First-principles data

## Ru6Zn2SiGe3 [I4mm]
MACE-MPA-0 (machine-learned potential) results
remark: doubtful: the cell and its end members may not have kept one structure
enthalpy of mixing ΔH_mix from the P4/mmm end members Ru3ZnSi2 and Ru3ZnGe2: 6.874 meV atom⁻¹